Calculated properties

RPBE ΔSCF on r2SCAN+rVV10 geometries predicts that a surface Ni atom (bonded to 5 Si, and to W of the adsorbate; 0.1 Å below the adsorbate-free surface's top heavy atom) beside reacted WCl6 (split into Cl4W (on Ni and Si) and 2 × Cl (on Si)) on bare NiSi(010), in the setting Pnma, whose b is the shortest axis (coverage 0.89 per nm²) (remark: its lab check passed, but had no case like this; the thin slab distorts; the surface is metastable, as it has a lower form; other products may be lower) has a binding energy offset of the nickel 2p3/2 photoemission peak from the substrate's own peak of -0.49 eV.